{"compound": "2H beta-GaSe", "system": "substitutional Zn impurity at the Ga site (ZnGa), doped at 1 in 16, biaxially strained by -0.8% in the (0001) plane", "method": "PBE+D3", "remark": "doubtful: the moment doesn't fit the electron count, so bands are partly filled on this k-mesh", "net spin magnetic moment per cell [μB]": 0.501, "largest on-site spin moment [μB]": 0.027}
{"compound": "ordered Mg2Hf0.5Ti0.5O4", "space_group": "No. 17", "system": "neutral vacant Mg site (VMg) (site 2 of 3), simulation box of 28 atoms", "method": "mBJ", "net spin magnetic moment per cell [μB]": 2, "largest on-site spin moment [μB]": 0.759}
{"compound": "CsKHCl", "space_group": "No. 99", "system": "substitutional Se impurity at the Cl site (SeCl), substituted fraction x = 1/8", "method": "GGA-PBEsol", "remark": "doubtful: the moment doesn't fit the electron count, so bands are partly filled on this k-mesh", "net spin magnetic moment per cell [μB]": 0.654, "largest on-site spin moment [μB]": 0.111}
{"compound": "VNbO4", "space_group": "Imm2", "system": "F substituting for O (next to 1 Nb and 2 V), 12.5% F", "method": "vdW-DF-cx", "net spin magnetic moment per cell [μB]": 4.754, "largest on-site spin moment [μB]": 1.839}
{"compound": "Ba2NaAgCu2O4", "space_group": "No. 2", "system": "substitutional Pd impurity at the Cu site (PdCu) (6-fold site), substituted fraction x = 1/6", "method": "GGA-PBE", "net spin magnetic moment per cell [μB]": 1, "largest on-site spin moment [μB]": 0.447}
{"compound": "ordered Ge1.5Si1.5N4", "space_group": "No. 5", "system": "substitutional Bi impurity at the Si site (BiSi) (site 1 of 2), substituted fraction x = 1/6", "method": "GGA-PBEsol", "remark": "doubtful: the moment doesn't fit the electron count, so bands are partly filled on this k-mesh", "net spin magnetic moment per cell [μB]": 0.806, "largest on-site spin moment [μB]": 0.097}
{"compound": "ordered LiTa0.5Nb0.5O3", "space_group": "No. 146", "system": "neutral vacant Li site (VLi) (site 2 of 2), simulation box of 40 atoms", "method": "GGA-PBEsol", "net spin magnetic moment per cell [μB]": 0.999, "largest on-site spin moment [μB]": 0.085}
{"compound": "BN", "space_group": "No. 187", "system": "substitutional C impurity at the N site (CN) (site 1 of 2), 7.14% C doping", "method": "r²SCAN+rVV10", "net spin magnetic moment per cell [μB]": 1, "largest on-site spin moment [μB]": 0.312}
{"compound": "HgCd2S2Se", "space_group": "No. 156", "system": "substitutional Cu impurity at the Cd site (CuCd) (next to 4 S), substituted fraction x = 1/8", "method": "HSE", "remark": "doubtful", "net spin magnetic moment per cell [μB]": 0.000, "largest on-site spin moment [μB]": 0.000}
{"compound": "ordered Zr0.25Ti0.75O2", "space_group": "No. 6", "system": "substitutional Nb impurity at the Ti site (NbTi) (site 3 of 3), substituted fraction x = 1/6", "method": "GGA-PBEsol", "remark": "doubtful", "net spin magnetic moment per cell [μB]": 0.333, "largest on-site spin moment [μB]": 0.063}
{"compound": "InGa2Al3N6", "space_group": "P3m1", "system": "Mg substituting for Al (site 1 of 3), 11.1% Mg", "method": "PBEsol+D3", "remark": "doubtful: the moment doesn't fit the electron count, so bands are partly filled on this k-mesh", "net spin magnetic moment per cell [μB]": 0.749, "largest on-site spin moment [μB]": 0.036}
{"compound": "ordered Mg0.5Hg0.5Se", "space_group": "No. 160", "system": "substitutional As impurity at the Se site (AsSe) (next to 1 Hg and 3 Mg), 25% As doping", "method": "BLYP", "remark": "doubtful", "net spin magnetic moment per cell [μB]": 0.076, "largest on-site spin moment [μB]": 0.056}
{"compound": "Sc3BiO6 (scandium bismuth oxide)", "space_group": "No. 146", "system": "neutral vacant Sc site (VSc) (site 2 of 3), simulation box of 40 atoms", "method": "GGA-PBEsol", "net spin magnetic moment per cell [μB]": 0.998, "largest on-site spin moment [μB]": 0.152}
{"compound": "GaAlAs2", "space_group": "P3m1", "system": "Ge substituting for Al (site 2 of 3), 8.33% Ge", "method": "SCAN", "remark": "doubtful: the moment doesn't fit the electron count, so bands are partly filled on this k-mesh", "net spin magnetic moment per cell [μB]": 0.576, "largest on-site spin moment [μB]": 0.061}
{"compound": "monoclinic ZnWO4", "system": "substitutional N impurity at the O site (NO) (2-fold site), substituted fraction x = 1/16", "method": "LDA", "net spin magnetic moment per cell [μB]": 1, "largest on-site spin moment [μB]": 0.583}
{"compound": "B20 CoSi", "space_group": "No. 198", "system": "substitutional In impurity at the Si site (InSi), substituted fraction x = 1/16", "method": "GGA-PBE", "remark": "doubtful", "net spin magnetic moment per cell [μB]": 0.403, "largest on-site spin moment [μB]": 0.041}